{"compound": "monoclinic C22Cl14", "space_group": "C2/m", "method": "r2SCAN+D3(BJ)", "formation enthalpy [eV/atom]": 0.01}